Computed values

compound	space group	case	functional	remark	result
4H-SiC	-	C–vacancy defect pair (C_Si–Vac_Si), 4H polytype, charge -2, spin 1, on the hexagonal site of Si and the quasi-cubic site of Si, about C1 symmetry, nucleus: C with 3 Si at 1.82 to 1.83 Å, 3.42 Å from the atom with the most spin	hybrid DFT (HSE06)	-	isotropic ¹³C hyperfine coupling constant 54.7 MHz; ¹³C anisotropic hyperfine parameter b (A∥ = a + 2b) 24.8 MHz; net unpaired spin inside the atomic Voronoi polyhedron 0.566 electrons; atomic s spin population ρ_s (PAW sphere) 0.025 electrons; l = 1 component of the spin population in the atom's PAW sphere 0.283 electrons
C	Fd-3m	substitutional Al atom, charge +1, spin 1, about C3v symmetry, nucleus: C with 4 C at 1.53 to 1.55 Å, 2.35 Å from the atom with the most spin, mean of 9 alike	DD-PBE0 on HSE06 geometries	probably depends on the cell's size	isotropic ¹³C hyperfine coupling constant 5.30 MHz; ¹³C anisotropic hyperfine parameter b (A∥ = a + 2b) 2.38 MHz; net unpaired spin inside the atomic Voronoi polyhedron 0.033 electrons
β-Si3N4	-	C–H defect pair (C_N–H_i), charge -1, spin 1/2, on the N site with 3 Si at a mean 1.74 Å, about Cs symmetry, nucleus: C with 1 H at 1.11 Å and 3 Si at 1.82 Å, part of the defect, 3.66 Å from the atom with the most spin	hybrid DFT (HSE06)	this charge is never the stable one	isotropic ¹³C hyperfine coupling constant -0.21 MHz; ¹³C anisotropic hyperfine parameter b (A∥ = a + 2b) 0.40 MHz; net unpaired spin inside the atomic Voronoi polyhedron 0.019 electrons; l = 1 component of the spin population in the atom's PAW sphere -0.002 electrons